Computed values

GeSi2O6 (C222), -1.5% uniaxial strain along [001] / DFT (PBEsol) / computed band gap: 4.62 eV